DFT results

According to ωB97M-V/SMD//B3LYP-D4, Si–Si bond scission by NH<sub>2</sub>O⁻ in water for the silicon model cluster Si(OH)<sub>3</sub>–SiH<sub>3</sub> (explicit solvation by 3 further H2O, 1 mol dm⁻³ etchant, by an associative mechanism) (remark: this method missed its lab check; the change with temperature is unreliable; B3LYP-D4 and ωB97M-V disagree, so the saddle may be misplaced) has an activation free energy at 80 °C (largest rise from the reactants or any earlier minimum) of 38.7 kJ/mol and a decadic logarithm of the Eyring–Polanyi rate per bond in s⁻¹ at 80 °C with etchant at 1 mol dm⁻³ of 7.1. According to r²SCAN (VASP), Cd_In at the ISF on the (111) plane in indium monoarsenide (InAs) in F-43m (charge state -1, relative to its bulk site on the lower-energy side of the polar fault) (remark: not checked against measurements; uncertain by about 0.005 eV from the potential step across the fault) has an E<sub>site</sub> at d = 0.4 Å from the fault center (cation-face side, hexagonal layer) of 0.022 eV, an E<sub>site</sub> (hexagonal stacking, 3.1 Å from the fault midplane toward the anion face) of 0.003 eV, an E<sub>seg</sub> (cubic stacking, 4.0 Å from the fault midplane toward the cation face) of 0.034 eV and an E<sub>seg</sub> (cubic stacking, 11.1 Å from the fault midplane toward the cation face) of 0.028 eV. At the rev-vdW-DF2 level, nitrogen atom replacing sulfur in a free-standing GaS monolayer shows a thermodynamically stable charge state with the Fermi level at mid-gap of -1 e. At the r2SCAN level, an O atom (bonded to 2 In and 3 Zn; to 2 In and 2 Zn without the defect; 3.19 Å from the defect) at an O vacancy (charge 0; the missing O was bonded to 2 In and 2 Zn; nearest metals Zn at 1.7 Å, In at 2.2 Å, In at 2.6 Å, Zn at 3.0 Å and Ga at 3.1 Å) in a-In–Ga–Zn–O with cation ratio In:Ga:Zn = 1:1:2 (remark: such values missed their lab check; a learned potential made the glass) shows a C_Q (e²qQ/h) of ¹⁷O of 1.88 MHz and a quadrupolar asymmetry of 0.41. At the LAK level, tin monophosphide (SnP) in I4mm (remark: not checked against measurements) shows a ballistic conductance per unit area across the (001) plane of 0.202 ×10¹⁵ S/m², a ballistic conductance per unit area across the (100) plane of 0.769 ×10¹⁵ S/m², a ballistic conductance per unit area across the (110) plane of 0.670 ×10¹⁵ S/m², a ballistic conductance per unit area across the (101) plane of 0.654 ×10¹⁵ S/m², a ballistic conductance per unit area across the (111) plane of 0.624 ×10¹⁵ S/m² and a ballistic conductance per area, mean over all planes of 0.587 ×10¹⁵ S/m². According to r²SCAN+rVV10, zincblende AlN with 12.5% Sc cation substitution (stress-free, Al<sub>42</sub>Sc<sub>6</sub>N<sub>48</sub> SQS supercell, one configuration) has a mean Bader net atomic charge on aluminum of 2.49 e, a mean Bader net atomic charge on scandium of 1.87 e and a mean Bader net atomic charge on nitrogen of -2.41 e. At the HSE06 level, the P interstitial (P<sub>i</sub>) in rutile titanium(IV) oxide (remark: this charge state isn't settled) shows a nearest-neighbor P-O distance (charge state +5) of 1.53 Å. At the r2SCAN level, an O vacancy decorated with 2 H near the interface of amorphous SiO<sub>2</sub> on amorphous InGaZnO<sub>4</sub> (model no. 2) (1.3 Å from interface 2 on the amorphous InGaZnO<sub>4</sub> side) (remark: one site in one model; shallow levels aren't counted; the passivant doesn't stay bonded at the defect) shows a q(E<sub>F</sub> = E<sub>VBM</sub>), a-InGaZnO<sub>4</sub> of 4 e and a stable charge state at the CBM of amorphous InGaZnO<sub>4</sub> of 2 e. According to LAK ΔSCF on r²SCAN geometries, an O atom (bonded to 1 Ti at 2.06 Å, 2 Hf at 2.14 to 2.21 Å and 1 La at 2.48 Å; bonded to the added La; 2.1 Å into the amorphous HfO2 from the electrode's outer plane) at La on Hf's site (2.9 Å into the amorphous HfO2 from the electrode's outer plane) in a stack of amorphous HfO2 and amorphous SiO2 between TiN(001) electrodes with 1.7 more O per nm² (remark: atoms' shifts narrowly missed their lab check; one small model of the interface; includes a wider rearrangement of the stack; the shift's zero is unsure by a few tenths of an eV) has an O 1s core-level shift relative to the mean binding energy 3 to 5.5 Å from the metal in defect-free amorphous HfO<sub>2</sub> of -0.67 eV. At the PBE0-D3(BJ)/SMD//B3LYP-D4 level, the aqueous cleavage of the Si-N bond of Si(NH2)F2-NH2 (a cluster model of silicon nitride) by F⁻ (3 further explicit waters, etchant at 1 mol/L, associative path) (remark: this method missed its lab check) shows a ΔG of the reactant complex vs. separated reactants (25 °C) of 37.4 kJ/mol, a Gibbs free energy of the first transition state (Si-O bond formation) relative to the separated reactants at 25 °C of 45.8 kJ/mol, a ΔG of the first intermediate (adduct) vs. separated reactants at 25 °C of 36.1 kJ/mol, a relative Gibbs energy of TS2 (2 H transfers, 25 °C, separated reactants = 0) of 46.3 kJ/mol, a Gibbs free energy of the second intermediate (adduct) relative to the separated reactants at 25 °C of 22.1 kJ/mol and a ΔG(INT3, adduct) vs. separated reactants at 25 °C of -11.9 kJ/mol. At the CCSD(T)//PBE0-D3(BJ) level, the gas-phase reaction cyclo[CH(SiH3)CHCHCHCH] → cyclo[C(SiH2)CHCHCHCH] + H2 (remark: not checked against measurements) shows a reaction enthalpy Δ<sub>r</sub>H at T = 298 K of 183.2 kJ/mol. According to rev-vdW-DF2, CH<sub>2</sub>CCCHCHCH adsorbed on the Rh (211) facet has a net Bader charge of the adsorbate of -0.66 e, a ΔΦ upon adsorption (1 adsorbate per 1.07 nm²) of -0.58 eV and a highest adsorbate normal-mode frequency (harmonic approximation) of 3076 1/cm. According to transition-state theory on rev-vdW-DF2//r²SCAN+rVV10, the reaction SiH2Cl2(g) → SiHCl2* + H* (dissociative adsorption) at the two atoms of one dimer (bare Ge and bare Ge) on otherwise H-covered Si(001)-2×1 (2.36 nm² cell) (remark: r2SCAN+rVV10 missed its lab check on barriers) has a log10(k/s⁻¹) from the adsorbed state at 800 °C of 9.4 and a log10(k/s⁻¹) from the adsorbed state at 1000 °C of 9.8. According to RPBE, substitutional N (N_Ni) in the off-centre configuration in nickel disilicide (NiSi<sub>2</sub>) in Fm-3m (remark: not checked against measurements; the real crystal may never be dilute in its defects) has a formation energy relative to the most stable N site in the extreme Ni-rich limit, where a native defect has zero formation energy of 0.34 eV, a formation energy relative to the most stable N site in the extreme Si-rich limit, where a native defect has zero formation energy of 0.00 eV and a relative formation energy of N (most stable site = 0) at chemical potentials midway between the two limits of 0.00 eV. According to r2SCAN, an O atom (bonded to 1 Ga and 2 Zn; 3.39 Å from the defect) at an O vacancy (charge 0; the missing O was bonded to 1 In and 2 Ga; nearest metals Ga at 1.7 Å, In at 2.0 Å, Ga at 2.1 Å, Ga at 3.0 Å and Zn at 3.3 Å) in amorphous InGaZnO4 (cooled at 270 K/ps) (remark: such values missed their lab check; a learned potential made the glass) has a C_Q (e²qQ/h) of ¹⁷O of 4.87 MHz and a quadrupolar asymmetry of 0.62. At the PBEsol level, a random distribution of Cu on the Al sublattice of CuAl in C2/m (concentration 12% on the aluminum sublattice, 6.0 per 100 sites overall) shows a typical Al–Al nearest-neighbor distance of 2.85 Å, a typical d<sub>NN</sub>(Al→Cu) of 2.44 Å and a typical Cu–Cu nearest-neighbor distance of 2.51 Å. At the rev-vdW-DF2//r²SCAN+rVV10 level, the reaction O-H* + SiH2(NEt2)2 → O-SiH2(NEt2)* + HNEt2 (SiH2(NEt2)2 = bis(diethylamino)silane) on amorphous SiO2 with 4.1 OH per nm² (1.45 nm² cell) (remark: r2SCAN+rVV10 missed its lab check on barriers; one patch of a glass that a learned potential made; the reference surface relaxed to a lower form; the slab has a lower form) shows an E<sub>TS</sub> − E<sub>IS</sub>, with the adsorbed state as initial state (IS) of 0.25 eV and an E<sub>TS</sub> − E(separated reactants) of -0.86 eV. At the r2SCAN level, Ni on Al's site in Al3Sc in Pm-3m shows a relaxation volume in a 216-site supercell of -6.2 Å3, a shortest defect–Al distance of 2.77 Å and a Bader net charge of the nickel atom forming the defect of -1.17 e. At the r²SCAN+rVV10 level, Sn-doped m-ZrO<sub>2</sub> (space group P21/c), 3.12 cat.% Sn, with uncompensated O vacancies at 1.56% of O sites (stress-free, Zr<sub>31</sub>SnO<sub>63</sub> SQS supercell, one configuration) shows a CN_eff(Sn) of 5.2, an average bond length l<sub>av</sub> of Sn of 2.267 Å, a CN_eff(Zr) of 6.7, an average bond length l<sub>av</sub> of Zr of 2.140 Å, a CN_eff(O) of 3.4 and an average bond length l<sub>av</sub> of O of 2.142 Å. According to rev-vdW-DF2, NH<sub>3</sub>(ads) on CO-precovered Mo(110) with a CO areal density of 12.5 × 10^14 cm⁻² (1.12 nm² of surface per periodic cell) has a d(N_ads–Mo_surf), shortest of 2.29 Å and a longest N-H bond length in the adsorbate of 1.03 Å. At the r²SCAN+rVV10 level, monoclinic Hf<sub>0.5</sub>Zr<sub>0.5</sub>O<sub>2</sub>, space group P21/c, with La on 6.25% and P on 6.25% of cation sites (stress-free, Hf<sub>14</sub>Zr<sub>14</sub>La<sub>2</sub>P<sub>2</sub>O<sub>64</sub> SQS supercell, one configuration) shows a CN_eff(La) of 6.2, an average bond length l<sub>av</sub> of La of 2.366 Å, a CN_eff(Hf) of 6.3, an average bond length l<sub>av</sub> of Hf of 2.113 Å, a CN_eff(Zr) of 6.5 and an average bond length l<sub>av</sub> of Zr of 2.137 Å. At the r²SCAN with semicore states level, a Zn atom (bonded to 4 O at 1.92 to 2.09 Å) in a-In–Ga–Zn–O with cation ratio In:Ga:Zn = 4:1:1 (quenched structure 3, no defects) (remark: such values missed their lab check; a learned potential made the glass) shows a C_Q(⁶⁷Zn) of 24.8 MHz. According to ωB97M-V//ωB97X-D3(BJ), the gas-phase dissociation BH2(CF3)⁺ → BH(CF3) + H⁺ (remark: not checked against measurements) has a reaction energy for dissociation at 0 K of 6.50 eV. At the HSE06 on r²SCAN+rVV10 geometries level, a free-standing (001) film of 6 cation layers cut from monoclinic (P21/c) HfO2 (with 4 H2O taken up on each face per 26 Å² cell) (remark: the same calculation in r2SCAN+rVV10 missed its lab check) shows a surface energy γ (mean of both faces, relative to the crystal and free H2O at 0 K) of -0.7 J m⁻² and a total-energy change on adsorption per H<sub>2</sub>O added to the pristine slab (negative if stabilizing) of -0.941 eV.